Task: estimate the r²SCAN result for an O atom (bonded to 2 In and 2 Zn; 3.05 Å from the defect) (the higher in shift of 2 such) at an O vacancy holding one H (charge -1; as H on metal; the missing O was bonded to 1 In, 1 Ga and 2 Zn; nearest metals Ga at 1.9 Å, Zn at 2.1 Å, In at 2.4 Å, Zn at 2.6 Å and In at 3.3 Å) in non-crystalline In–Ga–Zn oxide with [In]:[Ga]:[Zn] = 1:1:4 (remark: not checked against measurements; a learned potential made the glass; it may ionize in a larger cell; metals trap two of the electrons, and in HSE06 such forms are almost never as stable as charge +1; without the cell's charged background, about 0.2 eV higher per unit of positive charge; with the core hole its sign may differ).
Answer: initial-state contribution to the O 1s binding energy shift from the average over O atoms in the defect-free film 0.27 eV and O 1s binding energy shift without final-state effects, relative to the same atom in the absence of the defect -0.24 eV

Q: What does r²SCAN give for an O atom (bonded to 2 In and 1 Ga; 3.61 Å from the defect) at interstitial H (charge -1; as H on metal; nearest metals In at 1.9 Å, In at 2.0 Å, In at 2.3 Å, Ga at 3.2 Å and In at 3.3 Å) in amorphous In-Ga oxide (In:Ga = 2:1) (remark: not checked against measurements; a learned potential made the glass; usually not the lowest form at this charge; without the cell's charged background, about 0.2 eV higher per unit of positive charge; with the core hole its sign may differ)?
A: The initial-state contribution to the O 1s binding energy shift from the average over O atoms in the defect-free film is -0.31 eV and the O 1s binding energy shift without final-state effects, relative to the same atom in the absence of the defect is -0.11 eV.

Task: estimate the r²SCAN result for an O atom (bonded to 4 Zn; 3.22 Å from the defect) at interstitial H (charge -1; as a hydroxyl; nearest metals Zn at 2.4 Å, Zn at 2.5 Å, Zn at 2.7 Å, Zn at 2.8 Å and In at 2.8 Å) in amorphous In-Zn oxide (In:Zn = 1:5) (remark: not checked against measurements; a learned potential made the glass; it may ionize in a larger cell; metals trap two of the electrons, and in HSE06 such forms are almost never as stable as charge +1; includes a lasting rearrangement of the glass; without the cell's charged background, about 0.2 eV higher per unit of positive charge; with the core hole its sign may differ).
Answer: initial-state contribution to the O 1s binding energy shift from the average over O atoms in the defect-free film 0.20 eV and O 1s binding energy shift without final-state effects, relative to the same atom in the absence of the defect 0.39 eV

Task: estimate the r²SCAN result for an O atom (bonded to 3 In and 1 Ga; to 2 In and 1 Ga without the defect; 2.85 Å from the defect) at an O vacancy holding two H (charge +2; as one H on metal and a hydroxyl; the missing O was bonded to 3 In and 1 Ga; nearest metals In at 2.0 Å, In at 2.2 Å, Ga at 2.4 Å, In at 2.8 Å and In at 3.8 Å) in a-InGaO (In:Ga = 1:1) (remark: not checked against measurements; a learned potential made the glass; without the cell's charged background, about 0.2 eV higher per unit of positive charge; with the core hole its sign may differ).
Answer: initial-state contribution to the O 1s binding energy shift from the average over O atoms in the defect-free film 0.35 eV and O 1s binding energy shift without final-state effects, relative to the same atom in the absence of the defect 0.14 eV

Q: What does r²SCAN give for an O atom (bonded to 4 Zn; 3.44 Å from the defect) at interstitial H (charge -1; as H on metal; nearest metals Zn at 1.7 Å, Zn at 1.8 Å, Zn at 2.9 Å, Zn at 3.0 Å and Ga at 3.1 Å) in a-GaZnO (Ga:Zn = 1:5) (remark: not checked against measurements; a learned potential made the glass; usually not the lowest form at this charge; without the cell's charged background, about 0.2 eV higher per unit of positive charge; with the core hole its sign may differ)?
A: The initial-state contribution to the O 1s binding energy shift from the average over O atoms in the defect-free film is 0.11 eV and the O 1s binding energy shift without final-state effects, relative to the same atom in the absence of the defect is -0.03 eV.

Q: What does r²SCAN give for an O atom (bonded to 2 In and 2 Ga; to 1 In and 2 Ga without the defect; 1.89 Å from the defect) at an O vacancy (charge +2; the missing O was bonded to 1 In and 2 Ga; nearest metals In at 1.9 Å, Ga at 2.0 Å, Ga at 2.6 Å, Ga at 2.7 Å and In at 3.3 Å) in a-InGaO (In:Ga = 1:5) (remark: not checked against measurements; a learned potential made the glass; includes a lasting rearrangement of the glass; without the cell's charged background, about 0.2 eV higher per unit of positive charge; with the core hole its sign may differ)?
A: The initial-state contribution to the O 1s binding energy shift from the average over O atoms in the defect-free film is 0.20 eV and the O 1s binding energy shift without final-state effects, relative to the same atom in the absence of the defect is 0.77 eV.

Task: estimate the r²SCAN result for an O atom (bonded to 2 In and 1 Zn; 3.95 Å from the defect) at an O vacancy with one H 3.7 Å away (charge -1; as H on metal; the missing O was bonded to 1 In, 1 Ga and 1 Zn; the metals nearest to the vacant site are In at 2.2 Å, In at 2.6 Å, Ga at 3.3 Å, Zn at 3.6 Å and Ga at 3.8 Å) in non-crystalline In–Ga–Zn oxide with [In]:[Ga]:[Zn] = 2:1:1 (remark: not checked against measurements; a learned potential made the glass; it may ionize in a larger cell; metals trap two of the electrons, and in HSE06 such forms are almost never as stable as charge +1; includes a lasting rearrangement of the glass; without the cell's charged background, about 0.2 eV higher per unit of positive charge; with the core hole its sign may differ).
Answer: initial-state contribution to the O 1s binding energy shift from the average over O atoms in the defect-free film -0.20 eV and O 1s binding energy shift without final-state effects, relative to the same atom in the absence of the defect 0.02 eV

Q: What does r²SCAN give for an O atom (bonded to 4 In; 3.35 Å from the defect) at an O vacancy holding one H (charge +1; as H on metal; the missing O was bonded to 3 In; nearest metals In at 2.1 Å, In at 2.2 Å, In at 2.2 Å, In at 3.0 Å and In at 3.5 Å) in non-crystalline In–Ga–Zn oxide with [In]:[Ga]:[Zn] = 4:1:1 (remark: not checked against measurements; a learned potential made the glass; without the cell's charged background, about 0.2 eV higher per unit of positive charge; with the core hole its sign may differ)?
A: The initial-state contribution to the O 1s binding energy shift from the average over O atoms in the defect-free film is -0.04 eV and the O 1s binding energy shift without final-state effects, relative to the same atom in the absence of the defect is 0.09 eV.

Task: estimate the r²SCAN result for an O atom (bonded to 2 Ga and 1 Zn; 3.21 Å from the defect) at an O vacancy holding two H (charge +2; as one H on metal and a hydroxyl; the missing O was bonded to 1 Ga and 2 Zn; nearest metals Ga at 1.7 Å, Zn at 2.1 Å, Zn at 2.1 Å, Zn at 2.9 Å and Zn at 3.8 Å) in a-GaZnO (Ga:Zn = 1:1) (remark: not checked against measurements; a learned potential made the glass; without the cell's charged background, about 0.2 eV higher per unit of positive charge; with the core hole its sign may differ).
Answer: initial-state contribution to the O 1s binding energy shift from the average over O atoms in the defect-free film -0.14 eV and O 1s binding energy shift without final-state effects, relative to the same atom in the absence of the defect 0.43 eV

Task: estimate the r²SCAN result for an O atom (bonded to 1 In and 3 Zn; to 2 In and 2 Zn without the defect; 3.66 Å from the defect) at an O vacancy holding one H (charge -1; as H on metal; the missing O was bonded to 3 In; nearest metals In at 1.7 Å, In at 2.3 Å, In at 2.5 Å, In at 3.0 Å and In at 3.0 Å) in a-InZnO (In:Zn = 2:1) (remark: not checked against measurements; a learned potential made the glass; the structure isn't a minimum in HSE06; it may ionize in a larger cell; metals trap two of the electrons, and in HSE06 such forms are almost never as stable as charge +1; without the cell's charged background, about 0.2 eV higher per unit of positive charge; with the core hole its sign may differ).
Answer: initial-state contribution to the O 1s binding energy shift from the average over O atoms in the defect-free film -0.41 eV and O 1s binding energy shift without final-state effects, relative to the same atom in the absence of the defect -0.28 eV

Q: What does r²SCAN give for an O atom (bonded to 1 In and 2 Ga; 2.64 Å from the defect) at an O vacancy (charge 0; the missing O was bonded to 2 Ga and 1 Zn; nearest metals Ga at 0.9 Å, Ga at 2.0 Å, Zn at 2.2 Å, Zn at 2.9 Å and Ga at 3.2 Å) in amorphous In-Ga-Zn oxide (In:Ga:Zn = 2:3:1) (remark: not checked against measurements; a learned potential made the glass; includes a lasting rearrangement of the glass; with the core hole its sign may differ)?
A: The initial-state contribution to the O 1s binding energy shift from the average over O atoms in the defect-free film is 0.04 eV and the O 1s binding energy shift without final-state effects, relative to the same atom in the absence of the defect is -0.02 eV.

Q: What does r²SCAN give for an O atom (bonded to 1 In, 1 Ga and 1 Zn; 3.08 Å from the defect) at interstitial H (charge -1; as H on metal; nearest metals Zn at 1.8 Å, In at 1.9 Å, Ga at 2.6 Å, Ga at 3.0 Å and In at 3.0 Å) in non-crystalline In–Ga–Zn oxide with [In]:[Ga]:[Zn] = 3:2:1 (remark: not checked against measurements; a learned potential made the glass; usually not the lowest form at this charge; without the cell's charged background, about 0.2 eV higher per unit of positive charge; with the core hole its sign may differ)?
A: The initial-state contribution to the O 1s binding energy shift from the average over O atoms in the defect-free film is -0.31 eV and the O 1s binding energy shift without final-state effects, relative to the same atom in the absence of the defect is -0.04 eV.

Q: What does r²SCAN give for an O atom (bonded to 3 Ga; 2.85 Å from the defect) at an O vacancy (charge 0; the missing O was bonded to 2 Ga and 1 Zn; nearest metals Ga at 1.4 Å, Ga at 1.7 Å, Zn at 2.3 Å, Ga at 3.1 Å and Ga at 3.1 Å) in a-GaZnO (Ga:Zn = 2:1) (remark: not checked against measurements; a learned potential made the glass; with the core hole its sign may differ)?
A: The initial-state contribution to the O 1s binding energy shift from the average over O atoms in the defect-free film is 0.45 eV and the O 1s binding energy shift without final-state effects, relative to the same atom in the absence of the defect is -0.03 eV.

Q: What does r²SCAN give for an O atom (bonded to 1 In, 1 Ga and 1 Zn; to 1 In, 1 Ga and 2 Zn without the defect; 3.36 Å from the defect) at interstitial H (charge -1; as H on metal; nearest metals Zn at 1.6 Å, Ga at 1.8 Å, Zn at 2.9 Å, Ga at 3.0 Å and Ga at 3.3 Å) in non-crystalline In–Ga–Zn oxide with [In]:[Ga]:[Zn] = 1:1:2 (remark: not checked against measurements; a learned potential made the glass; usually not the lowest form at this charge; includes a lasting rearrangement of the glass; without the cell's charged background, about 0.2 eV higher per unit of positive charge; with the core hole its sign may differ)?
A: The initial-state contribution to the O 1s binding energy shift from the average over O atoms in the defect-free film is -0.31 eV and the O 1s binding energy shift without final-state effects, relative to the same atom in the absence of the defect is -0.11 eV.

Q: What does r²SCAN give for an O atom (bonded to 1 In and 2 Ga; 2.61 Å from the defect) at an O vacancy (charge +2; the missing O was bonded to 1 In, 1 Ga and 2 Zn; nearest metals Ga at 2.5 Å, In at 2.6 Å, Zn at 2.6 Å, Zn at 3.4 Å and Ga at 3.5 Å) in non-crystalline In–Ga–Zn oxide with [In]:[Ga]:[Zn] = 1:2:1 (remark: not checked against measurements; a learned potential made the glass; without the cell's charged background, about 0.2 eV higher per unit of positive charge; with the core hole its sign may differ)?
A: The initial-state contribution to the O 1s binding energy shift from the average over O atoms in the defect-free film is 0.41 eV and the O 1s binding energy shift without final-state effects, relative to the same atom in the absence of the defect is 0.40 eV.

Task: estimate the r²SCAN result for an O atom (bonded to 3 In; to 4 In and 1 Zn without the defect; 1.53 Å from the defect) at interstitial H (charge -1; as a hydroxyl; nearest metals Zn at 2.2 Å, In at 2.4 Å, In at 2.5 Å, In at 2.7 Å and In at 3.1 Å) in a-InZnO (In:Zn = 5:1) (remark: not checked against measurements; a learned potential made the glass; the structure isn't a minimum in HSE06; it may ionize in a larger cell; metals trap two of the electrons, and in HSE06 such forms are almost never as stable as charge +1; includes a lasting rearrangement of the glass; without the cell's charged background, about 0.2 eV higher per unit of positive charge; with the core hole its sign may differ).
Answer: initial-state contribution to the O 1s binding energy shift from the average over O atoms in the defect-free film 0.06 eV and O 1s binding energy shift without final-state effects, relative to the same atom in the absence of the defect -0.12 eV